Calculated properties

crystal	space group	case	method	remark	theoretical band gap [eV]	lab value
Al2O3 (aluminum oxide)	C2/m, No. 12	on the lattice of Ga2O3	GLLB-SC	-	6.97	unstrained Al2O3 (θ, C2/m): band gap 7.4 eV
GaInSSe	P-6m2, No. 187	-	GW (G0W0@PBE)	-	1.37	-
CdZnTe2 (cadmium zinc telluride)	P3m1, No. 156	-	HSE06@PBE	-	1.57	-
Fe5Co2Ni3	P2/m	-	DFT-PBE	-	0.00	-
Cs6OBr4	R-3c	-	SCAN	-	2.24	-
tetragonal P2Zn3	-	-3% uniaxial strain along [110]	HSE06@PBE	-	0.90	unstrained P2Zn3 (P42/nmc): band gap 1.5 eV (300 K, direct)
SSeW	-	nanosheet	DFT (LDA)	-	1.80	-
intermetallic Lu2CuGa8	P4/mmm, No. 123	-	PW91	-	0.00	-
CGeSiSn	Pmn21, No. 31	-1% uniaxial strain along [001]	GW (G0W0@PBE)	-	0.60	-
HfCl4 (hafnium chloride)	P2/c, No. 13	-	HSE06@PBE	-	5.37	-
Sr2ZrHfO6 (strontium zirconium hafnium oxide)	P4/mcc, No. 124	-	HSE06@PBE	-	5.75	-
Ge2Au2Te5	P3m1	P3m1 order with 14% unlike pairs	DFT-r2SCAN	-	0.00	-
intermetallic NiAg3	P4/mmm, No. 123	-	PW91	-	0.00	-
FeSbI	Pmn21	-	GW (G0W0@PBEsol)	-	0.58	-
zinc-blende ClCu	F-43m, No. 216	-1% uniaxial strain along [001]	PBE+D4	-	0.52	unstrained ClCu (F-43m): band gap 3.4 eV (direct)
Ca2AuN (calcium gold nitride)	Fm-3m, No. 225	at 2.5 GPa	HSE06@PBE	-	0.93	-
HfSn3Te8 (hafnium tin telluride)	R-3m, No. 166	-	DFT-PBEsol	-	0.00	-
FInO	Fddd, No. 70	+0.75% biaxial strain in the (010) plane	HSE06@PBE	-	2.77	-
BInN2	R3m, No. 160	-	HSE06@PBE	-	1.90	-
InLiOTe	Pmm2, No. 25	-2.25% biaxial strain in the (001) plane	DFT-PBE	-	0.00	-
TaWC2	P4/mmm	+2.4% biaxial strain in the (001) plane, other dimensions held	DFT-r2SCAN	-	0.00	-
SeTeTi	-	nanosheet	DFT (LDA)	doubtful: the gap is so narrow that the bands may be crossed or inverted	0.09	-
AgLaO2 (silver lanthanum oxide)	P63/mmc, No. 194	-	HSE06@PBE	-	4.33	-
FeCl2	Fm-3m	-	LDA (VWN)	not the ground state	0.00	-